| Crystal | Theory | Remark | Result |
|---|---|---|---|
| amorphous Al-Zr-O-N (cation ratio Al:Zr = 63:37, N/(N+O) = 0.41) | r²SCAN+rVV10 | a learned potential made the glass | density 4.176 g/cm³; Young's modulus 160 GPa; mean coordination of the cations 4.86; mean bond length 1.985 Å; formation energy -2.53 eV/atom |
| amorphous Ge–Sb–Te–S (29 at.% Ge, 30 at.% Sb, 22 at.% Te and 19 at.% S) | r²SCAN+rVV10 | a learned potential made the glass | density 5.194 g/cm³; Young's modulus 28.3 GPa; mean coordination 2.91; mean bond length 2.638 Å; formation energy -0.00499 eV/atom |
| amorphous indium tin gallium oxide (In$_{0.75}$Sn$_{0.15}$Ga$_{0.1}$O$_{1.575}$) | r²SCAN+rVV10 | a learned potential made the glass | density 6.776 g/cm³; Young's modulus 117 GPa; mean coordination of the cations 5.59; mean bond length 2.123 Å; formation energy -1.81 eV/atom |
| amorphous In$_{0.51}$Zn$_{0.29}$Al$_{0.2}$O$_{x}$ | r²SCAN+rVV10 | a learned potential made the glass | density 5.944 g/cm³; Young's modulus 111 GPa; mean coordination of the cations 5.03; mean bond length 2.054 Å; formation energy -2.03 eV/atom |
| amorphous AlYO$_{x}$ (Al:Y = 68:32) | r²SCAN+rVV10 | a learned potential made the glass | density 3.904 g/cm³; Young's modulus 127 GPa; mean coordination of the cations 5.12; mean bond length 2.008 Å; formation energy -3.44 eV/atom |
| Ta–Ti–Si glass (40 at.% Ta, 36 at.% Ti and 24 at.% Si) | r²SCAN | a learned potential made the glass | density 9.566 g/cm³; mean coordination 12.2; mean bond length 2.885 Å; formation energy -0.254 eV/atom |
| amorphous Ga14Te67Se19 | r²SCAN+rVV10 | a learned potential made the glass | density 5.379 g/cm³; Young's modulus 19.8 GPa; mean coordination 2.55; mean bond length 2.672 Å; formation energy -0.0985 eV/atom |
| amorphous Ge24Sn11Se38Te27 | r²SCAN+rVV10 | a learned potential made the glass | density 5.052 g/cm³; Young's modulus 21.2 GPa; mean coordination 2.71; mean bond length 2.596 Å; formation energy -0.139 eV/atom |
| amorphous Al61Si39 oxide | r²SCAN+rVV10 | a learned potential made the glass | density 2.747 g/cm³; Young's modulus 109 GPa; mean coordination of the cations 4.27; mean bond length 1.737 Å; formation energy -3.07 eV/atom |
| amorphous SnAlO$_{x}$ (Sn:Al = 80:20) | r²SCAN+rVV10 | a learned potential made the glass | density 6.089 g/cm³; Young's modulus 131 GPa; mean coordination of the cations 5.70; mean bond length 2.027 Å; formation energy -1.99 eV/atom |
| amorphous Si87Al13 oxynitride with 23% N | a learned potential | - | density 2.493 g/cm³; number density 74.79 atoms/nm³; mean coordination of the cations 4.007 |
| amorphous Si-Al-O-N (cation ratio Si:Al = 93:7, N/(N+O) = 0.91) | r²SCAN+rVV10 | a learned potential made the glass | density 3.022 g/cm³; Young's modulus 249 GPa; mean coordination of the cations 4.04; mean bond length 1.745 Å; formation energy -1.24 eV/atom |
| amorphous Hf$_{0.5}$Al$_{0.25}$La$_{0.2}$Ta$_{0.05}$O$_{x}$ | r²SCAN+rVV10 | a learned potential made the glass | density 7.501 g/cm³; Young's modulus 131 GPa; mean coordination of the cations 6.11; mean bond length 2.141 Å; formation energy -3.60 eV/atom |
| Co–Fe–B glass (48 at.% Co, 40 at.% Fe and 12 at.% B) | r²SCAN | a learned potential made the glass | density 8.042 g/cm³; mean coordination 12.4; mean bond length 2.483 Å; formation energy 0.0371 eV/atom |
| Co–Nb–Fe glass (81 at.% Co, 11 at.% Nb and 8 at.% Fe) | r²SCAN | a learned potential made the glass | density 8.800 g/cm³; mean coordination 12.6; mean bond length 2.567 Å; formation energy 0.0832 eV/atom |
| amorphous zinc indium gallium oxide (Zn$_{0.66}$In$_{0.18}$Ga$_{0.16}$O$_{1.17}$) | r²SCAN+rVV10 | a learned potential made the glass | density 5.820 g/cm³; Young's modulus 92.1 GPa; mean coordination of the cations 4.42; mean bond length 2.002 Å; formation energy -1.67 eV/atom |
| amorphous SiSrO$_{x}$ (Si:Sr = 93:7) | r²SCAN+rVV10 | a learned potential made the glass | density 2.373 g/cm³; Young's modulus 65.8 GPa; mean coordination of the cations 4.16; mean bond length 1.729 Å; formation energy -2.99 eV/atom |
| amorphous Ge–Se–S (18 at.% Ge, 24 at.% Se and 58 at.% S) | r²SCAN+rVV10 | a learned potential made the glass | density 2.976 g/cm³; Young's modulus 11.8 GPa; mean coordination 2.36; mean bond length 2.231 Å; formation energy -0.0993 eV/atom |
| amorphous B$_{0.53}$Al$_{0.31}$Si$_{0.16}$O$_{x}$ | r²SCAN+rVV10 | a learned potential made the glass | density 2.276 g/cm³; Young's modulus 55.8 GPa; mean coordination of the cations 3.57; mean bond length 1.568 Å; formation energy -2.78 eV/atom |
| amorphous SiBYO$_{x}$ (Si:B:Y = 76:13:11) | r²SCAN+rVV10 | a learned potential made the glass | density 2.567 g/cm³; Young's modulus 59.6 GPa; mean coordination of the cations 4.04; mean bond length 1.694 Å; formation energy -3.00 eV/atom |
| amorphous Al-Si-Zr-O-N (cation ratio Al:Si:Zr = 80:12:8, N/(N+O) = 0.39) | r²SCAN+rVV10 | a learned potential made the glass | density 3.325 g/cm³; Young's modulus 182 GPa; mean coordination of the cations 4.37; mean bond length 1.863 Å; formation energy -2.42 eV/atom |
| amorphous Ge–Sb–Te–Se (29 at.% Ge, 23 at.% Sb, 41 at.% Te and 7 at.% Se) | r²SCAN+rVV10 | a learned potential made the glass | density 5.608 g/cm³; Young's modulus 25.1 GPa; mean coordination 2.92; mean bond length 2.750 Å; formation energy 0.0289 eV/atom |
| amorphous Sn$_{0.42}$In$_{0.31}$Si$_{0.27}$O$_{x}$ | r²SCAN+rVV10 | a learned potential made the glass | density 5.562 g/cm³; Young's modulus 107 GPa; mean coordination of the cations 5.27; mean bond length 2.000 Å; formation energy -2.07 eV/atom |
| amorphous In–Se (16 at.% In and 84 at.% Se) | r²SCAN+rVV10 | a learned potential made the glass | density 4.776 g/cm³; Young's modulus 18.9 GPa; mean bond length 2.545 Å; formation energy -0.153 eV/atom |